| compound | case | theory | remark | ¹⁷O quadrupolar coupling constant C_Q [MHz] | electric-field-gradient (EFG) asymmetry η |
|---|---|---|---|---|---|
| a-InGaZnO (In:Ga:Zn = 10:1:1) | O atom (neighbours In at 2.09 Å (which has 5 O), In at 2.13 Å (4 O), Zn at 2.17 Å (4 O), In at 2.39 Å (5 O); 1.39 Å from the defect) at an O vacancy (charge +2; the missing O was bonded to 4 In; nearest metals In at 2.1 Å, In at 2.4 Å, In at 2.6 Å, In at 2.6 Å and Zn at 3.4 Å) | HSE06 on r²SCAN geometries | such values missed their lab check; a learned potential made the glass | 2.71 | 0.47 |
| amorphous oxide of Ga and Zn in the atomic ratio 1:5 | O atom (bonded to 4 Zn; 3.03 Å from the defect) at an O vacancy (charge +2; the missing O was bonded to 4 Zn; nearest metals Zn at 2.4 Å, Zn at 2.5 Å, Zn at 2.5 Å, Zn at 2.7 Å and Zn at 3.6 Å) | r²SCAN | such values missed their lab check; a learned potential made the glass | 3.04 | 0.31 |